Cu(111) on LaAlO3(11−20) (rhombohedral perovskite structure) by r2SCAN+rVV10 with HSE06 band edges -> n-type SBH 1.71 eV
TiO2 (112) [I41/amd] with a XeF4 (10-2) [P21/c] overlayer by r2SCAN+rVV10 -> interface separation energy 1.06 J/m^2, minimum atom–atom distance between film and substrate 1.81 Å, interface dipole Δ 0.62 eV
HfSi/Si (111) interface, with Ga segregated at the interface by r2SCAN -> specific interfacial energy 0.87 J/m^2
vertical BiI3/In2Se3-oct heterostructure of monolayers by r2SCAN+rVV10 -> E_bind 10.63 meV Å⁻², interlayer distance 3.596 Å, interface dipole Δ -0.092 eV
C2/c Nb2O5(100) on Immm CsO(011) by r2SCAN+rVV10 -> interface separation energy 0.45 J/m^2, minimum atom–atom distance between film and substrate 3.10 Å, interface dipole Δ 3.04 eV
a-La0.9Hf0.1O1.55 on InAlAs2 by r2SCAN (remark: a learned potential made the glass; this method failed its lab check) -> insulator density 6.406 g/cm^3, gate dielectric optical permittivity ε_opt 4.188
monolayer WSSe (Se side down) on Y(0001) by r2SCAN+rVV10 with HSE06 band edges (remark: this method failed a lab check: a barrier's change between two contacts, against spectra) -> n-type SBH 0.638 eV, p-type SBH 1.292 eV
BeSe (110) [F-43m] with a Bi2Sn2O7 (110) [Fd-3m] overlayer by r2SCAN+rVV10 -> interface separation energy 0.99 J/m^2, minimum atom–atom distance between film and substrate 1.54 Å
LuMg (110) [Pm-3m] deposited on Ca3SiO (001) [Pnma] by r2SCAN+rVV10 with HSE06 band edges (remark: this method failed a lab check: a barrier's change between two metals on one substrate) -> n-type SBH 0.75 eV, p-type SBH -0.20 eV
TaSb2 (10-1) [C2/m] deposited on BeS (110) [F-43m] by r2SCAN+rVV10 with HSE06 band edges (remark: this method failed a lab check: a barrier's change between two metals on one substrate) -> n-type SBH 1.89 eV, p-type SBH 2.19 eV
R-3 Y6WO12(01-12) on F-43m GaP(110) by r2SCAN+rVV10 with HSE06 band edges -> VBO (Y6WO12 relative to GaP) -1.83 eV, CBO (Y6WO12 relative to GaP) 0.38 eV
NiGe on Ga2AsP(110) by r2SCAN -> specific interfacial energy 1.15 J/m^2
MnS (100) [Fm-3m] with an Ag (111) [Fm-3m] overlayer by r2SCAN+rVV10 (remark: this method failed a lab check: work of separation) -> interface separation energy 0.88 J/m^2
GeTe (11-20) [R3m] with a PdSe2 (001) [Pbca] overlayer by r2SCAN+rVV10 -> interface separation energy 0.35 J/m^2, minimum atom–atom distance between film and substrate 3.05 Å, interface dipole Δ 0.15 eV
NbN (100) [Fm-3m] deposited on Ga2AsP (100) [P-4m2] [zincblende (110)] by r2SCAN+rVV10 with HSE06 band edges (remark: this method failed a lab check: a barrier's change between two metals on one substrate) -> n-type SBH 1.33 eV, p-type SBH 0.43 eV
BaTiO3 (11-20) [R3m] with a Nb2AlC (0001) [P63/mmc] overlayer by r2SCAN+rVV10 -> minimum atom–atom distance between film and substrate 2.10 Å, interface dipole Δ 1.26 eV